First-principles data

According to r2SCAN+rVV10, FrLiTe [P4/nmm] has an in-plane electron effective mass m*ab of 0.26 m_e and a me* along c of 0.25 m_e.
According to r²SCAN, RuAg₂Zn₅ [I4/mmm] has an elastic stiffness constant C11 of 160 GPa, an elastic stiffness constant C12 of 103 GPa, an elastic stiffness constant C13 of 113 GPa, an elastic stiffness constant C33 of 149 GPa, an elastic stiffness constant C44 of 73.6 GPa and an elastic stiffness constant C66 of 69.1 GPa.
According to r²SCAN, Sc2Fe3Cu [P63/mmc] has an average partial charge on scandium by Bader partitioning of 1.43 e, an average partial charge on iron by Bader partitioning of -0.64 e and an average partial charge on copper by Bader partitioning of -0.93 e.
According to r²SCAN, Zr6Pd5Au [C2/m] has a total DOS at the Fermi energy calculated with SOC of 0.86 per eV per atom.
At the r2SCAN shifted to the HSE06 gap level, LaScTeO₆ [P-31c] shows a refractive index at 589 nm (E ⊥ c) of 1.93 and a c-axis refractive index at 589 nm of 1.88.
At the r2SCAN+U+rVV10 level, CsFe₂Cl₆ [C2] shows a formation energy per atom of -1.34 eV per atom.
According to r2SCAN+rVV10, C₁₂H₃₆Br₈N₆O₂Pd₃ [P-1] has a theoretical E_gap of 1.83 eV.
At the r²SCAN level, Sc₃ZnC₂ [P6₃/mmc] shows a Re(ε) at 633 nm of -0.59 and an Im(ε) at 633 nm of 17.
According to r2SCAN+rVV10, Na2AgCuCl4 [Pmn21] has a formation energy per atom of -1.33 eV per atom.
At the r²SCAN level, RbCd(SO₄)₂ [P-3] shows an average partial charge on rubidium by Bader partitioning of 0.92 e, an average partial charge on cadmium by Bader partitioning of 1.53 e, an average partial charge on sulfur by Bader partitioning of 4.08 e and an average partial charge on oxygen by Bader partitioning of -1.33 e.
According to r2SCAN+rVV10 shifted to the HSE06 gap, Ca₂PoI₂ [P-3m1] has an optical absorption edge at 1 μm⁻¹ (direct transitions only) of 3.63 eV, a theoretical absorption onset relative to the band gap of 0.60 eV, an optical absorption edge at 10 μm⁻¹ (direct transitions only) of 3.72 eV, a linear absorption coefficient (direct transitions, 589 nm) of 0.00 per μm and an ideal solar cell efficiency η (thickness L = 0.5 μm, direct absorption) of 0.6 %.
At the r2SCAN+rVV10 level, SrCaAgBi [F-43m] shows a Ca–Ag nearest-neighbor distance of 3.37 Å, a Sr–Ag nearest-neighbor distance of 3.37 Å and a Sr–Bi nearest-neighbor distance of 3.37 Å.